Computed values

cubic silicon (space group Fd-3m, No. 227), 90° Shockley partial dislocation with an Pd interstitial, Burgers vector 1/6⟨112⟩, line along ⟨110⟩, glide plane (111), core structure: glide set, with the double-period reconstruction, one defect per 15.4 Å of line | dielectric-dependent r2SCAN hybrid on r2SCAN geometries (remark: the same calculation in r2SCAN missed its lab check) | E_b to the dislocation (q = 0, E_b > 0 attractive) 0.83 eV
wurtzite BeO (space group P63mc), interstitial H, net spin 0 μB at charge +1 and 1 μB at charge 0, in a metastable form at charge +1 | DD-r2SCAN (remark: one charge is never the lowest (negative U); one vibration describes it poorly; such values missed their lab check) | Huang–Rhys factor for lattice relaxation after the charge-state change 0 → +1, evaluated in charge state +1 20 | effective phonon frequency ħΩ for charge state +1 in the +1/0 configuration coordinate diagram 224 meV | Huang–Rhys factor for lattice relaxation after the charge-state change +1 → 0, evaluated in charge state 0 39 | effective phonon frequency ħΩ for charge state 0 in the +1/0 configuration coordinate diagram 109 meV | FWHM at 0 K of the luminescence from hole capture by a centre of charge 0 0.81 eV
cubic ruthenium (space group Fm-3m, No. 225), shear plane (111), shear direction [11-2], constant isotropic confining pressure 4 GPa, all other stresses relaxed, stress and strain zeroed after pressurization | r²SCAN (remark: not checked against measurements; in r2SCAN an instability sets in before the peak) | ideal shear strength (ISS) taken as the first peak in true stress 24.7 GPa | critical engineering shear strain at the stress peak 21 %
amorphous 3:1:1 indium-gallium-zinc oxide, O atom (bonded to 3 In and 1 Ga at 2.01 to 2.19 Å), quenched, defect-free, sample ID 5 | r²SCAN (remark: such values missed their lab check; a learned potential made the glass) | ¹⁷O C_Q -1.17 MHz | quadrupolar asymmetry 0.20
In-Zn-O in the amorphous phase (In:Zn at. ratio 1:2), Zn atom (neighbours O at 1.95, 2.01, 2.18 and 2.44 Å; H at 1.63 Å; nearest metal Zn at 2.65 Å; 1.63 Å from the defect) at interstitial H (charge -1; as H on metal; nearest metals Zn at 1.6 Å, Zn at 1.7 Å, In at 2.8 Å, Zn at 2.8 Å and Zn at 3.3 Å) | HSE06 on r2SCAN geometries (remark: such values missed their lab check; a learned potential made the glass; usually not the lowest form at this charge) | electric quadrupole interaction constant C_Q(⁶⁷Zn) 30.3 MHz | quadrupolar asymmetry 0.68
the reactant complex of the gas-phase protolysis NbF2I3 + HI → NbFI4 + HF, singlet | ωB97X-D3(BJ) | d(H–F) for the bond formed by the reaction 3.98 Å | Mayer bond order of the H–F bond formed in the reaction 0.00
monoclinic hafnium oxide (space group P21/c, No. 14), Ni in an interstitial position, overall spin moment 1 μB when the defect charge is -1, 0 μB when it is -2 | DD-r2SCAN (remark: one charge is never the lowest (negative U)) | mass-weighted structural difference ΔQ = (Σ m_i ΔR_i²)^½ between charge states -1 and -2 7.01 amu^½ Å | largest single-atom relaxation between charge states -1 and -2 0.78 Å
hydroxylated α-cristobalite SiO2(101) (single silanols, 4.9 OH/nm²), band of the rock of CH3 bonded to N (mixed with the antisymmetric N-C stretch of CH3 bonded to N; the 2nd highest in wavenumber of 3 such; one mode per cell) at the reacting site before the step O-Hf(C5H5)(NMe2)(OH)* + H2O → O-Hf(C5H5)(OH)2* + HNMe2 (earlier: HfCp(NMe2)3 binds at O-H and loses NMe2 as HNMe2, then H2O replaces the grafted group's NMe2 with OH, releasing HNMe2), cell area 1.6 nm² | r2SCAN+rVV10 (remark: such values missed their lab check in r2SCAN+rVV10) | harmonic frequency 1156 1/cm | harmonic wavenumber after deuteration (H → D) 927 1/cm
cyclo[C(CH2CH3)(SiI3)CHCHCHCH] adsorbed on Co/Si-terminated CoSi2(110) | RPBE//rev-vdW-DF2 (remark: the same calculation in rev-vdW-DF2 missed its lab check) | adsorption energy ΔE_ads (exothermic negative) 0.11 eV | ΔE_form (ref. CH4(g), SiH4(g), HI(g), H2(g)) 6.67 eV
cubic indium oxide, substitutional C on the O site paired with substitutional Ga on the In site, charge +3, spin 1/2, on the In site with 6 O at a mean 2.19 Å, about C1 symmetry, nucleus: C with 2 O at 1.27 Å and 1 Ga at 1.91 Å, part of the defect, 4.35 Å from the atom with the most spin | DD-PBE0 on HSE06 geometries (remark: probably depends on the cell's size) | carbon-13 contact hyperfine coupling 14.3 MHz | axial component b of the carbon-13 hyperfine tensor (A∥ = a + 2b) 2.63 MHz | Voronoi atomic spin population ρ 0.024 electrons
aqueous equilibrium [Co(C2H4NO2)2(H2O)2] + C2H4NO2⁻ ⇌ [Co(C2H4NO2)3]⁻ + 2 H2O, ligand, in any protonation state: glycinate | r2SCAN-D4/SMD//B3LYP-D4 with no outer waters (remark: the same calculation in ωB97M-V/SMD missed its lab check; the method's mean absolute error on like measurements is 10.1 log units) | lg K for complex formation at 25 °C 9.5
4H-silicon carbide, substitutional Al on the C site, quasi-cubic C site, spin moment 2 μB in charge state +3 and 1 μB in charge state +2 | HSE06 (remark: the spin is unsure; the same atoms are lower as another defect; such values missed their lab check) | Franck–Condon energy E_FC in final charge state +3, from the ground-state geometry of initial charge state +2 0.44 eV | Huang–Rhys factor for lattice relaxation after the charge-state change +2 → +3, evaluated in charge state +3 8.3 | effective phonon frequency ħΩ for charge state +3 in the +3/+2 configuration coordinate diagram 46 meV | Franck–Condon energy E_FC in final charge state +2, from the ground-state geometry of initial charge state +3 0.46 eV | Huang–Rhys factor for lattice relaxation after the charge-state change +3 → +2, evaluated in charge state +2 8.3 | effective phonon frequency ħΩ for charge state +2 in the +3/+2 configuration coordinate diagram 50 meV
cubic titanium nitride (space group Fm-3m, No. 225), randomly distributed substitutional W on Ti sites, 12.0 defects per 100 lattice sites, i.e. 24% of the Ti sublattice | GGA-PBEsol | atomic RMSD from ideal lattice sites 0.09 Å | max. principal strain vs. ideal crystal of equal volume, any cell, ±2 % points 0.3 %
amorphous phase of WO3, reaction W-O + HF → W-F + H-O of one molecule with one W-O bond, transition structure for scission of a representative 1.93 Å bond in a 109° W–O–W bridge, target W bound to 6 O, departing O to 2 W | r2SCAN+rVV10 (remark: a learned potential made the glass; its cells are open ones, with large voids; the attacked bond doesn't fully break) | imag. freq. (rest of host fixed) 392 1/cm | distance between the attacked W and the leaving O 2.07 Å | W–F_mol distance at the attacked W 2.25 Å | distance of the transferred hydrogen atom from the molecule's fluorine atom 1.08 Å | interatomic distance between the departing O and the migrating H 1.28 Å
monoclinic zirconia (space group P21/c, No. 14), substitutional Ge on the Zr site paired with substitutional Si on the Zr site, charge 0, atom: O with 1 Si at 1.67 Å and 2 Zr at 2.34 to 2.38 Å, 1.7 Å from the defect | r²SCAN | net Bader charge on O in the ground state -1.51 e | change in O Bader charge relative to the perfect crystal -0.15 e
NH3-promoted aqueous-phase hydrolysis of the Si-Ge linkage in the SiH2(OH)-GeH3 cluster representing SiGe, 3 added explicit waters, c(etchant) = 1 mol/L, along the associative path | ωB97M-V/SMD//B3LYP-D4 (remark: this method missed its lab check) | electronic energy of the post-reaction complex with respect to the separated reactants -119.2 kJ mol⁻¹
one W atom on defect-free freestanding single-layer 1T-PtS2 | r2SCAN+rVV10 (remark: not checked against measurements; assumes that the spin changes freely; at its deepest site the atom has taken the place of one Pt, which it pushed off) | E_b for penetration through the sheet, from the most stable site 1.97 eV
cleavage of the Si–Cl bond in the Si(SiH3)3–Cl cluster model of halogen-etched silicon by OH⁻ in aqueous solution, 4 added explicit waters, c(etchant) = 1 mol/L, along the associative path | r2SCAN-D4/SMD//B3LYP-D4 (remark: this method missed its lab check; the change with temperature is unreliable; rough, as its top isn't a saddle) | log10(k_Eyring/s⁻¹) per bond at 80 °C with 1 mol/L etchant 6.9
germanium, substitutional Ir atom, uncharged, spin moment 1 μ_B per defect, 1e20 defects per cm³ | PBEsol (partly with r2SCAN force constants) + T-matrix and Boltzmann transport (remark: the same calculation in r2SCAN missed its lab check; leaves out scattering by the defect's spin or reorientation; from a small supercell, whose images affect the defect strongly; the host's gap nearly or wholly closes in this functional; sensitive to a small gap between the defect's levels) | κ_L (300 K, boundary MFP 20 nm) 5.37 W/m·K | κ_L (300 K, boundary MFP 100 nm) 9.30 W/m·K | κ_L (300 K, boundary MFP 1000 nm) 14.4 W/m·K
monoclinic BiSbTe3 (space group P2/m, No. 10), Li in an interstitial position, alloy with an ordered atomic arrangement | r2SCAN+rVV10 | QTAIM charge of the Li atom with the defect in the +1 charge state 0.89 e
amorphous InGaZnO4 loaded with 6.0 nm⁻² HCl, starting from the bare surface, recoil ejection of H2O from the surface, entire H2O fragment knocked perpendicularly away from the surface, initially held by 1 O–Ga bond with its O atom 1.87 Å lower than the highest atom, lateral cell area 1.16 nm², 0 K | r2SCAN molecular dynamics (remark: not checked against measurements; may be off, as the trajectory didn't conserve energy well; a learned potential made the glass; the threshold for a recoil of one of its atoms alone could be quite different) | E_th for recoil ejection 2.79 eV | recoil-threshold to frozen-atom-removal energy ratio 1.02
amorphous In-Ga-Zn oxide (In:Ga:Zn = 1:4:1), O atom (neighbours Ga at 1.91 Å (which has 5 O), Ga at 1.98 Å (4 O), Ga at 1.99 Å (6 O), Zn at 2.31 Å (5 O); 2.92 Å from the defect) at an O vacancy holding one H (charge 0; as H on metal; the missing O was bonded to 2 Ga; nearest metals Ga at 1.7 Å, Ga at 2.1 Å, Ga at 2.7 Å, Zn at 2.8 Å and Zn at 3.1 Å) | LAK on r2SCAN geometries (remark: not checked against measurements; a learned potential made the glass; it may ionize in a larger cell; this form is never the stable one in HSE06) | ¹⁷O isotropic hfcc -52.3 MHz | smallest-magnitude ¹⁷O A-tensor principal component -42.0 MHz | ¹⁷O hyperfine coupling A_yy (intermediate-magnitude principal value) -42.1 MHz | ¹⁷O hyperfine principal value (largest in magnitude) -72.8 MHz
pristine Ta(110), ordered monolayer of the phosphonic acid C7H9O3P (R-PO(OH)2 → RPO3H* + ½ H2, R = benzyl), grafting density 4.35 molecules/nm², 2 per simulation cell | rev-vdW-DF2 (remark: this kind of calculation missed its lab check; such tilts were far too large) | average inclination of the tails to the substrate normal 34 °
diamond (carbon), substitutional Mg atom paired with a C interstitial, charge -1, C1 but nearly Cs symmetry, further mode above the host's phonon bands: the 3rd highest of 3, largest on a C with 4 C as neighbours | r²SCAN | harmonic vibrational frequency 1421 1/cm
amorphous indium silicon oxide (In:Si = 14:1 in atomic ratio) with interstitial hydrogen, site-averaged value | HSE06 (relaxed in HSE06) (remark: a learned potential made the glass; not checked against measurements) | smallest single-jump barrier for the proton to move to another O, charge +1 0.63 eV
non-crystalline Si2N2O with functional groups at areal densities of 1.7 nm⁻² (NH2), 3.4 nm⁻² (OH) and 3.4 nm⁻² (NH), etch step (*NH)(*O)Si(OH)2 + H2O(g) → (*NH)Si(OH)3 + *OH (H2O breaking the Si-O back bond, with a neighbouring group of the surface as the proton's relay; once the site has reacted with 1 H2O), at the Si atom initially coordinated to three O at 1.62, 1.63 and 1.66 Å and one N at 1.71 Å, breaking the 1.66 Å bond, 1.18 nm² supercell | r2SCAN+rVV10 (remark: its edge-sharing tetrahedra may be unusually reactive; one patch of a glass that a learned potential made; one site of one small amorphous model; the surface is metastable, as it has a lower form) | Δμ_⊥ per cell (initial surface → adsorbed products, outward positive) -0.03 e Å
decomposition of surface-bound H2O to surface-bound OH and H on Mo(110) with 1.7 coadsorbed C6H6 per nm², surface cell area 1.75 nm² | rev-vdW-DF2 (remark: this method missed its lab check on clean surfaces' barriers) | transition-state energy relative to the adsorbed reactant 0.41 eV | reverse E_a relative to isolated adsorbed products 1.79 eV
orthorhombic Hf0.5Zr0.5O2(100) slab supported on non-crystalline SiO2, Zr atom (bonded to 2 F at 2.04 to 2.15 Å and 5 O at 2.04 to 2.16 Å; bonded to the added F; 1.6 Å into the orthorhombic Hf0.5Zr0.5O2 from the interface) at an O vacancy with added 2 F (charge 0; 0.7 Å into the orthorhombic Hf0.5Zr0.5O2 from the interface) in a stack | r2SCAN ΔSCF on HSE06 geometries (remark: atoms' shifts narrowly missed their lab check; one small model of the interface; the alloy is an ordered stand-in) | Zr 3d core-level binding-energy shift relative to the mean line inside the defect-free orthorhombic Hf0.5Zr0.5O2 0.26 eV
In-Zn-O in the amorphous phase (In:Zn at. ratio 5:1), O atom (neighbours In at 2.10 Å (which has 5 O), In at 2.14 Å (5 O), In at 2.19 Å (5 O); 3.18 Å from the defect) at an O vacancy (charge +2; the missing O was bonded to 3 In; nearest metals In at 2.3 Å, In at 2.5 Å, In at 3.2 Å, In at 3.6 Å and In at 3.7 Å), broadening width 1 eV, energies corrected to reproduce the experimental peak in ZnO | r2SCAN with a full core hole (remark: not checked against measurements; a learned potential made the glass; includes a lasting rearrangement of the glass) | maximum cross-section σ_max of the 1st of 5 O K-edge absorption peaks 0.77 Mb | maximum cross-section σ_max of O K-edge absorption peak 2 of 5 0.76 Mb | peak absorption cross section σ_peak at the oxygen K edge (3rd peak out of 5) 0.77 Mb | photoabsorption cross-section σ at O K-edge peak 4 of 5 0.67 Mb | photoabsorption cross-section σ at O K-edge peak 5 of 5 0.41 Mb
a 5-atom Fe cluster on bare rutile TiO2(110), lowest flat-lying form | r2SCAN+rVV10 (remark: depends on the slab's thickness) | smallest Fe-Fe separation within the cluster 2.42 Å | distance to the nearest surface O atom 2.00 Å | net atomic charge summed over the cluster, Bader method 2.48 e | cluster-projected net spin moment, Hirshfeld scheme 16.1 μ_B | cluster–substrate binding energy excluding the relaxation of the detached cluster (positive = bound) 8.54 eV
In-Ga-O in the amorphous phase (In:Ga at. ratio 1:5), In atom (bonded to 5 O at 2.08 to 2.16 Å), quenched, defect-free, sample ID 6 | r²SCAN (remark: such values missed their lab check, which had only other elements; a learned potential made the glass) | ¹¹⁵In nuclear quadrupole coupling constant (C_Q) 293 MHz | quadrupolar asymmetry 0.41
HfZrO4 (space group Pc), C on O's site next to Sc on Hf's site, polar orthorhombic phase, Hf and Zr in alternate (001) planes, charge 0, spin 1/2, on the O site with 2 Hf and 1 Zr at a mean 2.11 Å, about C1 symmetry, nucleus: O with 2 Zr at 2.12 to 2.25 Å, 1 Sc at 2.14 Å and 1 Hf at 2.21 Å, 2.75 Å from the atom with the most spin | r2SCAN on HSE06 geometries (remark: this charge is never the stable one) | e²qQ/h for ¹⁷O -1.15 MHz | Voronoi atomic spin population ρ 0.034 electrons